Relaxed structures from a DFT study of interstitial Na near the interface of amorphous Al2O3 on amorphous InGa3Zn2O8

They can include metastable forms and reference structures, such as a clean host or a free molecule. Learned potentials proposed many of the starting structures, and made any amorphous part.

A periodic cell (Al52Ga30In10NaO158Zn20, charge +1), relaxed in r2SCAN:
271
Lattice="11 0 0 0 11 0 0 0 25.3497" pbc="T T T"
Ga 8.36 3.734 0.15
O 0.258 9.909 0.233
O 7.87 9.196 0.373
In 2.479 3.898 0.451
Zn 3.589 0.708 0.675
Ga 5.509 5.196 0.943
O 5.837 7.172 0.93
Ga 9.608 9.112 0.914
Zn 7.957 0.833 1.039
O 3.667 5.5 1.141
Ga 3.257 7.326 1.051
O 5.739 3.192 1.188
O 1.427 7.744 1.237
O 9.055 5.078 1.334
In 10.956 6.139 1.305
O 8.891 2.57 1.562
Na 7.971 6.89 1.596
O 2.985 2.305 1.691
O 3.294 10.114 1.7
O 0.379 0.945 1.77
Zn 10.823 2.838 1.776
Zn 1.423 9.893 1.845
O 6.379 0.464 2.174
O 9.03 10.556 2.166
O 9.879 7.794 2.309
O 0.78 4.41 2.369
Ga 6.022 2.172 2.655
O 6.012 5.421 2.81
O 3.906 7.816 2.751
Zn 8.425 4.12 3.035
Ga 10.319 0.362 3.224
Ga 5.62 7.234 3.173
O 7.274 8.011 3.396
Ga 3.812 9.845 3.427
Ga 2.809 2.016 3.463
In 7.251 10.079 3.463
O 0.433 9.84 3.611
O 4.633 2.536 3.895
O 7.344 2.661 3.859
O 0.983 6.686 3.91
Ga 10.833 8.092 3.862
Zn 4.794 4.579 3.981
O 2.843 0.34 4.109
Ga 1.278 4.771 4.117
O 10.09 1.852 4.289
Zn 2.842 7.106 4.363
O 5.379 9.817 4.368
O 1.771 2.924 4.629
O 8.616 5.202 4.631
Zn 8.367 7.025 4.558
O 3.107 5.182 4.72
O 8.667 10.749 4.898
O 2.928 8.913 5.022
Ga 8.321 1.639 5.086
O 5.108 7.215 5.077
Zn 1.625 10.382 5.169
O 9.837 7.97 5.443
Ga 5.389 2.428 5.617
O 5.832 4.216 5.726
Zn 10.74 2.846 5.876
O 0.526 4.659 5.867
Ga 4.605 8.849 5.933
O 6.64 1.154 5.971
Zn 4.779 5.902 6.392
O 8.797 2.773 6.542
In 7.735 4.762 6.537
In 2.436 3.838 6.585
Zn 10.755 6.253 6.676
In 9.192 9.669 6.684
O 0.489 10.234 6.658
O 3.985 2.375 6.797
O 4.527 10.443 6.958
O 7.134 9.206 7.152
Ga 6.305 10.831 7.249
O 1.395 7.031 7.37
O 0.965 2.396 7.483
O 9.195 5.766 7.572
O 6.274 6.088 7.636
Zn 1.476 0.514 7.828
O 3.661 5.086 7.764
O 4.206 8.062 7.775
Ga 0.879 8.692 7.758
O 8.976 0.221 8.163
O 10.124 8.674 8.361
Ga 4.482 1.91 8.501
In 8.092 2.137 8.515
O 6.168 1.13 8.632
Zn 2.912 6.706 8.716
Ga 3.874 9.806 8.665
O 7.142 3.997 8.759
In 6.201 7.865 8.77
O 2.005 9.619 8.812
O 3.204 0.721 8.945
Ga 5.415 4.857 8.892
Ga 0.392 2.735 9.248
Zn 8.839 5.101 9.332
O 9.66 3.219 9.563
O 5.488 9.691 9.636
O 4.57 3.302 9.691
O 0.282 0.892 9.787
O 1.643 3.965 9.817
Ga 9.518 7.883 9.883
Ga 9.621 10.967 9.899
O 4.863 6.306 9.962
O 7.789 7.326 9.975
Zn 1.958 0.081 10.408
O 10.059 6.23 10.456
Zn 6.307 0.21 10.554
O 8.202 1.025 10.59
O 2.062 6.964 10.563
Ga 3.117 3.36 10.827
O 9.848 9.448 10.96
In 0.779 5.399 11.213
O 3.028 9.785 11.277
O 2.487 1.77 11.518
In 9.184 2.604 11.715
Zn 7.898 6.336 11.746
Ga 4.491 6.366 11.773
Ga 2.211 8.288 11.874
O 5.33 1.017 12.03
O 3.54 4.697 12.037
O 0.025 3.542 12.068
O 8.181 4.452 12.097
O 6.122 6.909 12.411
Zn 3.707 0.135 12.522
O 10.306 1.037 12.788
Ga 1.083 1.549 12.767
Ga 9.891 9.109 12.839
O 3.514 7.474 12.948
O 8.532 7.854 12.961
O 0.66 8.342 12.989
O 0.691 5.66 13.304
Ga 6.195 1.862 13.381
O 1.983 0.043 13.46
Ga 6.771 8.254 13.539
O 8.041 2.111 13.609
O 5.992 3.675 13.642
Zn 4.11 4.128 13.762
Al 7.827 4.105 13.807
O 6.585 10.05 13.759
Al 0.181 4.076 13.86
O 1.388 2.781 14.032
Al 0.734 7.084 14.282
O 9.73 10.027 14.427
Ga 9.46 0.938 14.571
O 9.541 4.032 14.567
O 7.511 5.621 14.768
Al 3.773 7.516 14.792
O 4.223 5.716 14.991
O 5.534 1.37 15.094
O 5.784 7.629 15.076
O 3.407 9.318 15.066
Al 2.033 10.48 15.108
O 2.129 6.841 15.272
O 10.36 7.295 15.329
Al 6.5 10.855 15.299
O 3.325 3.443 15.504
Al 5.895 5.803 15.608
Al 8.796 6.504 15.711
Al 1.52 2.517 15.807
O 0.853 4.311 15.835
Al 2.562 5.152 15.843
O 8.093 0.377 15.903
O 10.569 1.915 15.86
Al 9.979 9.009 15.947
O 2.334 0.952 16.025
O 0.717 9.667 16.02
Al 4.833 2.708 16.148
O 8.291 8.227 16.066
Al 9.854 3.575 16.362
O 5.864 4.137 16.459
O 5.776 9.823 16.504
Al 6.622 8.229 16.723
Al 4.109 9.375 16.712
O 8.16 2.883 16.943
O 9.047 5.195 16.915
O 4.124 7.664 17.01
O 6.742 6.387 17.162
Al 7.378 4.435 17.354
Al 8.056 1.223 17.464
O 4.392 1.956 17.64
O 2.657 5.316 17.591
O 2.971 10.206 17.648
O 1.636 2.584 17.75
Al 1.213 9.641 17.753
Al 2.768 1.036 17.898
Al 2.946 6.993 18.134
O 10.267 9.137 18.087
O 10.414 3.484 18.177
O 1.482 7.973 18.213
O 6.623 0.644 18.32
Al 1.291 4.35 18.34
O 6.937 8.566 18.446
O 9.449 0.827 18.485
Al 0.015 1.818 18.529
O 0.994 0.229 18.572
O 0.217 5.742 18.59
Al 9.556 5.071 18.941
Al 7.339 6.86 18.913
Al 10.843 7.454 18.938
O 7.599 4.797 19.076
O 9.086 6.881 19.068
Al 5.213 1.588 19.193
Al 9.533 10.253 19.344
Al 6.471 10.097 19.354
O 3.484 0.962 19.656
O 4.841 9.374 19.693
O 3.538 6.824 19.77
O 6.004 2.965 20.11
O 1.987 4.254 20.062
O 6.046 6.471 20.07
O 0.567 1.912 20.244
O 8.034 10.068 20.235
Al 1.08 0.161 20.472
Al 6.224 4.741 20.513
O 5.8 0.508 20.615
O 2.211 9.756 20.601
O 9.876 4.695 20.666
O 0.271 7.521 20.66
Al 4.994 7.845 20.657
Al 3.882 10.514 20.674
Al 3.015 5.525 20.817
O 10.529 10.334 20.766
Al 1.395 3.047 21.244
O 4.452 4.68 21.435
Al 6.612 1.883 21.458
Al 0.12 5.847 21.519
Al 1.81 8.159 21.529
O 6.329 8.53 21.697
O 1.867 6.262 21.923
O 3.672 8.151 21.915
Al 7.675 9.553 21.899
O 8.299 2.34 21.955
O 7.253 4.9 22.028
Al 8.941 4.223 22.127
O 2.776 2.453 22.245
O 1.095 0.407 22.277
O 0.524 4 22.407
O 4.005 10.923 22.487
Al 10.711 10.183 22.585
Al 4.184 3.436 22.671
O 9.852 6.054 22.738
O 9.178 9.069 22.729
O 5.678 2.505 22.834
O 7.165 0.06 22.879
Al 2.573 0.83 23.044
O 0.889 8.825 23.038
Al 8.47 1.303 23.416
Al 6.655 5.763 23.467
Al 9.322 7.481 23.541
Al 4.248 7.914 23.528
Al 5.449 10.802 23.564
O 5.102 6.431 23.658
O 10.003 0.498 23.869
O 9.33 3.803 23.9
Al 0.085 4 24.077
O 7.672 7.088 24.073
O 5.395 9.152 24.213
O 4.074 3.54 24.432
O 2.131 0.607 24.702
O 2.909 8.005 24.678
O 7.55 1.97 24.794
Al 5.71 2.607 24.75
O 6.716 4.582 24.846
Al 1.079 8.368 24.785
O 5.103 0.913 24.871
O 0.962 5.194 25.029
O 10.329 7.652 24.999
Al 6.621 8.2 25.046
O 0.498 2.635 25.136
Al 0.42 0.795 25.208

A periodic cell (Al52Ga30In10NaO158Zn20, charge +1), relaxed in HSE06:
271
Lattice="11 0 0 0 11 0 0 0 25.3497" pbc="T T T"
Ga 8.405 3.757 0.031
O 9.666 5.138 0.149
O 7.875 9.336 0.224
In 2.47 3.863 0.253
O 0.368 10.063 0.283
Zn 7.253 0.2 0.465
Zn 3.629 0.78 0.652
Ga 5.555 5.12 0.892
O 6.089 7.067 0.907
Ga 9.655 9.198 0.917
O 3.744 5.467 1.038
Ga 3.306 7.273 0.956
O 5.752 3.131 1.128
In 0.155 6.239 1.192
O 1.536 7.856 1.209
Na 8.22 6.521 1.482
O 2.968 2.377 1.636
O 0.207 1.218 1.704
Zn 10.67 3.107 1.696
O 3.369 10.224 1.743
O 8.697 3.311 1.795
Zn 1.525 9.841 1.863
O 6.309 0.361 2.151
O 9.94 7.758 2.233
O 9.04 10.505 2.194
O 0.666 4.597 2.419
Ga 6.062 2.096 2.581
O 4.044 7.786 2.595
O 6.117 5.323 2.764
Ga 5.739 7.198 3.016
Ga 10.327 0.442 3.117
O 7.359 8.002 3.274
Ga 2.809 2.098 3.412
Zn 8.013 4.136 3.362
In 7.332 10.07 3.446
Ga 3.92 10.032 3.458
O 0.441 9.896 3.554
O 4.655 2.535 3.817
Ga 10.815 8.136 3.826
Zn 4.793 4.572 3.939
O 1.06 6.829 3.949
O 7.22 2.444 3.989
O 2.84 0.439 4.116
Ga 1.287 4.906 4.113
Zn 2.961 7.182 4.193
O 10.06 1.765 4.364
O 5.477 9.885 4.385
O 1.783 3.027 4.567
Zn 8.297 7.117 4.647
O 3.144 5.257 4.657
O 8.504 5.287 4.738
O 3.045 8.976 4.906
O 5.208 7.226 4.977
O 8.584 10.686 5.004
Zn 1.649 10.35 5.114
Ga 8.344 1.548 5.21
O 9.83 8.021 5.412
Ga 5.474 2.418 5.535
O 5.854 4.224 5.665
Zn 10.73 2.913 5.837
O 0.546 4.708 5.845
Ga 4.694 8.841 5.876
O 6.683 1.201 6.18
Zn 4.793 5.93 6.324
In 2.467 3.826 6.513
O 8.818 2.797 6.568
In 7.705 4.762 6.635
O 4.035 2.381 6.719
In 9.17 9.632 6.726
O 0.601 10.227 6.686
Zn 10.778 6.234 6.753
O 4.563 10.416 6.942
O 7.131 9.158 7.215
Ga 6.321 10.795 7.34
O 0.963 2.467 7.461
O 1.378 7.037 7.456
O 9.192 5.781 7.607
O 6.249 6.069 7.622
O 3.663 5.075 7.695
O 4.24 8.026 7.685
Zn 1.454 0.59 7.779
Ga 0.905 8.716 7.812
O 8.928 0.208 8.17
Ga 4.453 1.875 8.427
O 10.135 8.697 8.375
In 8.046 2.123 8.52
Ga 3.877 9.748 8.599
O 6.119 1.092 8.723
O 7.098 3.971 8.728
Zn 2.936 6.695 8.695
O 3.15 0.688 8.842
Ga 5.358 4.821 8.848
In 6.188 7.814 8.789
O 2.072 9.464 8.948
Ga 0.371 2.743 9.234
Zn 8.882 5.104 9.369
O 9.634 3.206 9.561
O 4.499 3.264 9.63
O 5.457 9.644 9.624
O 0.283 0.873 9.716
O 1.621 3.942 9.852
O 4.851 6.274 9.924
Ga 9.512 7.867 9.878
Ga 9.609 10.979 9.898
O 7.806 7.231 9.954
Zn 1.989 0.049 10.367
O 10.167 6.258 10.412
Zn 6.244 0.204 10.581
O 8.202 1.035 10.596
O 2.25 6.887 10.691
Ga 3.1 3.312 10.828
O 9.792 9.441 10.949
In 0.816 5.393 11.237
O 3.003 9.8 11.375
O 2.452 1.726 11.519
In 9.168 2.612 11.72
Ga 4.327 6.387 11.717
Zn 7.748 6.326 11.76
Ga 2.204 8.302 11.942
O 3.546 4.644 12.03
O 5.311 1.01 12.082
O 10.977 3.572 12.071
O 8.142 4.456 12.101
O 5.987 6.958 12.362
Zn 3.691 0.12 12.604
O 10.299 1.06 12.79
Ga 1.084 1.507 12.807
Ga 9.829 9.057 12.812
O 8.434 7.854 12.941
O 3.457 7.459 13.037
O 0.605 8.3 12.973
O 0.74 5.626 13.319
Ga 6.189 1.852 13.422
O 1.961 0.031 13.542
Ga 6.672 8.251 13.525
O 8.035 2.106 13.613
O 5.99 3.66 13.686
Al 0.159 4.06 13.848
Al 7.815 4.099 13.816
Zn 4.12 4.153 13.774
O 6.521 10.041 13.796
O 1.37 2.779 14.034
Al 0.735 7.053 14.276
O 9.7 10.021 14.373
Ga 9.44 0.945 14.561
O 9.526 4.05 14.569
O 7.486 5.609 14.783
Al 3.738 7.501 14.871
O 4.2 5.704 15.038
O 5.523 1.362 15.13
O 5.781 7.609 15.103
O 3.38 9.308 15.118
Al 2.007 10.465 15.189
O 2.087 6.821 15.324
O 10.32 7.28 15.262
Al 6.474 10.841 15.336
O 3.305 3.434 15.515
Al 5.877 5.786 15.638
Al 8.776 6.486 15.715
O 10.547 1.919 15.841
Al 1.487 2.516 15.815
Al 9.954 8.991 15.842
O 8.083 0.36 15.904
O 0.823 4.293 15.854
Al 2.533 5.128 15.866
O 2.292 0.959 16.062
O 8.303 8.218 16.095
O 0.649 9.657 16.065
Al 4.808 2.703 16.173
Al 9.86 3.578 16.364
O 5.85 4.124 16.494
O 5.759 9.798 16.54
Al 6.625 8.211 16.733
Al 4.089 9.358 16.762
O 8.165 2.874 16.93
O 9.045 5.191 16.923
O 4.09 7.638 16.998
O 6.748 6.369 17.178
Al 7.385 4.413 17.354
Al 8.057 1.216 17.466
O 2.639 5.296 17.61
O 2.907 10.192 17.64
O 4.362 1.934 17.655
O 1.609 2.591 17.774
Al 1.149 9.619 17.812
Al 2.726 1.026 17.914
Al 2.928 6.972 18.141
O 10.394 3.493 18.202
O 10.305 9.127 18.238
O 6.624 0.634 18.325
O 1.481 7.956 18.268
Al 1.282 4.348 18.375
O 9.453 0.844 18.487
O 6.935 8.531 18.458
O 0.979 0.248 18.6
Al 0.008 1.839 18.567
O 0.214 5.742 18.623
Al 7.344 6.838 18.925
Al 9.564 5.072 18.954
Al 10.836 7.45 19.014
O 7.603 4.737 19.085
O 9.078 6.852 19.101
Al 5.188 1.551 19.193
Al 6.462 10.062 19.346
Al 9.555 10.294 19.383
O 4.808 9.334 19.613
O 3.444 0.931 19.661
O 3.593 6.793 19.745
O 1.985 4.278 20.094
O 6.077 6.43 20.092
O 5.993 2.873 20.153
O 8.036 10.096 20.215
O 0.569 1.958 20.277
Al 1.107 0.197 20.482
Al 6.221 4.673 20.49
O 5.721 0.406 20.578
Al 5.018 7.832 20.604
O 2.193 9.748 20.602
O 9.878 4.723 20.709
O 0.255 7.483 20.739
Al 3.878 10.468 20.652
Al 3.059 5.524 20.813
O 10.534 10.411 20.805
Al 1.392 3.088 21.304
O 4.498 4.667 21.424
Al 6.623 1.675 21.472
Al 1.819 8.167 21.539
Al 0.216 5.787 21.595
O 6.349 8.573 21.625
O 8.317 2.204 21.736
Al 8.854 3.958 21.906
O 1.962 6.312 21.917
O 3.722 8.191 21.875
Al 7.705 9.586 21.881
O 7.285 4.838 21.988
O 2.826 2.468 22.201
O 1.133 0.448 22.274
O 0.602 4.092 22.469
O 3.992 10.925 22.5
Al 4.262 3.388 22.615
Al 10.735 10.252 22.6
O 9.211 9.094 22.711
O 7.126 0.103 22.779
O 5.743 2.437 22.825
Al 2.592 0.887 23.025
O 10.155 6.038 22.995
O 0.932 8.9 23.038
Al 8.735 1.643 23.415
Al 6.747 5.762 23.41
Al 9.455 7.524 23.545
Al 4.309 7.933 23.476
Al 5.471 10.765 23.473
O 9.277 3.464 23.606
O 5.224 6.49 23.652
O 10.085 0.575 23.857
O 7.784 7.091 23.992
Al 10.867 4.481 24.105
O 5.472 9.138 24.188
O 4.155 3.471 24.375
O 2.986 8.073 24.639
O 2.164 0.838 24.699
Al 5.784 2.578 24.705
O 7.655 1.94 24.842
O 6.767 4.564 24.786
Al 1.155 8.523 24.776
O 5.286 0.813 24.902
O 1.239 5.381 24.94
O 10.391 7.875 25.002
Al 6.699 8.135 24.975
O 0.415 2.885 25.112
Al 0.433 1.007 25.214

A periodic cell (Al52Ga30In10NaO158Zn20, net moment 1 μB), relaxed in HSE06:
271
Lattice="11 0 0 0 11 0 0 0 25.3497" pbc="T T T"
Ga 8.406 3.765 0.028
O 9.66 5.151 0.139
O 7.888 9.34 0.201
In 2.466 3.867 0.259
O 0.375 10.062 0.264
Zn 7.312 0.213 0.492
Zn 3.631 0.781 0.653
Ga 5.556 5.125 0.89
O 6.094 7.065 0.887
Ga 9.662 9.198 0.906
O 3.745 5.473 1.025
Ga 3.309 7.28 0.955
O 5.751 3.135 1.122
In 0.156 6.239 1.194
O 1.536 7.858 1.198
Na 8.213 6.519 1.524
O 2.971 2.378 1.632
O 0.214 1.204 1.699
Zn 10.673 3.092 1.706
O 3.365 10.213 1.722
O 8.705 3.312 1.786
Zn 1.515 9.852 1.862
O 6.302 0.36 2.137
O 9.94 7.769 2.219
O 9.028 10.529 2.154
O 0.689 4.584 2.394
Ga 6.052 2.095 2.576
O 4.05 7.792 2.589
O 6.115 5.329 2.756
Ga 5.739 7.199 3.032
Ga 10.314 0.441 3.118
O 7.363 8.007 3.263
Ga 2.805 2.096 3.409
Zn 8.025 4.133 3.362
Ga 3.917 10.02 3.441
In 7.329 10.076 3.443
O 0.428 9.896 3.547
O 4.651 2.53 3.814
Ga 10.806 8.131 3.823
Zn 4.796 4.566 3.936
O 1.057 6.824 3.905
O 7.221 2.448 3.967
O 2.831 0.428 4.09
Ga 1.291 4.9 4.099
Zn 2.952 7.181 4.185
O 10.055 1.797 4.332
O 5.471 9.885 4.375
O 1.783 3.028 4.562
O 3.145 5.265 4.641
O 8.497 5.304 4.725
Zn 8.267 7.139 4.683
O 3.046 8.97 4.897
O 5.225 7.227 4.972
O 8.615 10.694 4.97
Zn 1.648 10.345 5.11
Ga 8.345 1.556 5.191
O 9.841 8.009 5.419
Ga 5.462 2.413 5.54
O 5.851 4.218 5.657
Zn 10.724 2.926 5.83
O 0.54 4.724 5.824
Ga 4.696 8.844 5.871
O 6.682 1.19 6.152
Zn 4.802 5.928 6.316
In 2.457 3.836 6.52
O 8.811 2.804 6.551
In 7.711 4.765 6.627
O 4.021 2.376 6.72
Zn 10.774 6.259 6.723
In 9.18 9.641 6.72
O 0.619 10.232 6.697
O 4.562 10.421 6.94
O 7.134 9.156 7.196
Ga 6.326 10.797 7.33
O 0.95 2.487 7.459
O 1.375 7.04 7.468
O 9.197 5.792 7.598
O 6.259 6.073 7.61
O 3.674 5.078 7.692
O 4.25 8.028 7.669
Zn 1.467 0.621 7.754
Ga 0.911 8.725 7.83
O 8.922 0.215 8.161
Ga 4.447 1.872 8.429
O 10.141 8.728 8.4
In 8.043 2.127 8.506
Ga 3.883 9.746 8.597
O 6.116 1.09 8.715
O 7.098 3.976 8.729
Zn 2.955 6.71 8.672
O 3.141 0.683 8.849
Ga 5.364 4.821 8.841
In 6.204 7.815 8.779
O 2.094 9.425 8.985
Ga 0.363 2.748 9.239
Zn 8.893 5.115 9.358
O 9.622 3.211 9.559
O 4.505 3.26 9.635
O 5.456 9.634 9.631
O 0.278 0.878 9.731
O 1.631 3.944 9.848
O 4.861 6.277 9.915
Ga 9.52 7.869 9.888
Ga 9.608 10.964 9.885
O 7.816 7.215 9.959
Zn 1.97 0.037 10.361
O 10.191 6.262 10.412
Zn 6.25 0.197 10.576
O 8.196 1.015 10.603
O 2.306 6.898 10.728
Ga 3.106 3.31 10.827
O 9.79 9.437 10.972
In 0.85 5.41 11.214
O 2.992 9.824 11.408
O 2.454 1.739 11.552
In 9.14 2.598 11.697
Ga 4.294 6.406 11.696
Zn 7.726 6.316 11.758
O 10.968 3.563 12.012
O 3.531 4.651 12.034
Ga 2.208 8.322 11.974
O 5.317 1.021 12.082
O 8.154 4.456 12.129
O 5.966 6.958 12.361
Zn 3.679 0.164 12.6
O 10.295 1.097 12.831
Ga 1.084 1.53 12.832
Ga 9.818 9.044 12.823
O 8.425 7.836 12.961
O 0.605 8.296 12.998
O 3.453 7.464 13.065
O 0.716 5.615 13.319
Ga 6.185 1.858 13.426
Ga 6.659 8.246 13.521
O 1.956 0.06 13.569
O 8.029 2.118 13.636
O 5.986 3.665 13.702
Al 0.089 4.048 13.737
Al 7.814 4.089 13.834
Zn 4.12 4.172 13.772
O 6.523 10.036 13.803
O 1.307 2.827 14.075
Al 0.732 7.038 14.286
O 9.7 10.017 14.383
Ga 9.441 0.947 14.579
O 9.543 4.055 14.589
O 7.49 5.596 14.802
Al 3.734 7.497 14.887
O 5.521 1.359 15.135
O 4.204 5.702 15.058
O 5.785 7.604 15.111
O 3.369 9.306 15.132
Al 2.004 10.47 15.203
O 2.082 6.795 15.335
O 10.323 7.273 15.277
Al 6.476 10.84 15.338
O 3.302 3.429 15.513
Al 5.88 5.781 15.648
Al 8.777 6.483 15.727
Al 1.462 2.516 15.849
O 8.084 0.357 15.913
O 10.545 1.912 15.875
Al 2.55 5.117 15.898
Al 9.955 8.987 15.85
O 2.287 0.965 16.074
O 0.847 4.279 16.064
O 8.306 8.214 16.108
O 0.647 9.658 16.076
Al 4.804 2.699 16.174
Al 9.882 3.582 16.388
O 5.849 4.118 16.506
O 5.759 9.798 16.542
Al 6.625 8.209 16.736
Al 4.089 9.364 16.769
O 8.168 2.87 16.933
O 9.044 5.187 16.935
O 4.093 7.645 17.002
O 6.748 6.366 17.186
Al 7.387 4.405 17.36
Al 8.06 1.214 17.474
O 2.686 5.3 17.637
O 2.905 10.194 17.645
O 4.362 1.93 17.658
O 1.609 2.558 17.817
Al 1.149 9.616 17.822
Al 2.725 1.025 17.929
O 10.379 3.48 18.232
Al 2.937 6.978 18.151
O 10.302 9.118 18.24
O 6.625 0.628 18.328
Al 1.258 4.353 18.291
O 1.485 7.954 18.27
O 9.451 0.837 18.497
O 6.933 8.528 18.462
O 0.97 0.232 18.619
Al 0.007 1.832 18.592
O 0.201 5.748 18.593
Al 7.341 6.834 18.93
Al 9.562 5.069 18.96
Al 10.834 7.444 19.011
O 7.6 4.731 19.09
O 9.073 6.85 19.115
Al 5.19 1.542 19.194
Al 6.462 10.056 19.354
Al 9.559 10.287 19.388
O 4.806 9.331 19.61
O 3.449 0.923 19.668
O 3.592 6.805 19.757
O 1.951 4.29 20.07
O 6.07 6.422 20.09
O 5.998 2.863 20.151
O 8.039 10.094 20.217
O 0.558 1.939 20.302
Al 1.104 0.184 20.495
Al 6.215 4.664 20.486
O 5.723 0.398 20.578
Al 5.016 7.828 20.605
O 2.194 9.739 20.6
O 9.88 4.721 20.71
O 0.265 7.47 20.732
Al 3.879 10.458 20.66
Al 3.047 5.511 20.792
O 10.533 10.396 20.813
Al 1.389 3.098 21.287
O 4.487 4.65 21.399
Al 6.623 1.666 21.477
Al 1.825 8.159 21.538
Al 0.226 5.779 21.593
O 6.356 8.568 21.608
O 8.317 2.201 21.735
Al 8.852 3.958 21.902
O 1.974 6.306 21.917
O 3.726 8.207 21.875
Al 7.705 9.584 21.883
O 7.282 4.833 21.981
O 2.82 2.467 22.186
O 1.14 0.424 22.285
O 0.608 4.091 22.468
O 3.995 10.928 22.502
Al 4.256 3.387 22.609
Al 10.736 10.24 22.608
O 9.21 9.09 22.712
O 7.12 0.101 22.774
O 5.741 2.441 22.82
Al 2.595 0.892 23.025
O 10.156 6.036 22.986
O 0.932 8.884 23.032
Al 8.742 1.65 23.415
Al 6.742 5.758 23.403
Al 9.454 7.516 23.543
Al 4.312 7.924 23.472
Al 5.471 10.764 23.484
O 9.278 3.467 23.6
O 5.21 6.468 23.613
O 10.084 0.574 23.852
O 7.777 7.091 23.974
Al 10.867 4.482 24.104
O 5.479 9.128 24.178
O 4.146 3.47 24.367
O 2.991 8.07 24.632
O 2.167 0.851 24.697
Al 5.779 2.578 24.703
O 7.659 1.94 24.838
O 6.766 4.561 24.776
Al 1.159 8.515 24.772
O 5.279 0.819 24.897
O 1.237 5.382 24.934
O 10.395 7.872 24.993
Al 6.713 8.14 24.974
O 0.406 2.885 25.109
Al 0.436 1.008 25.211
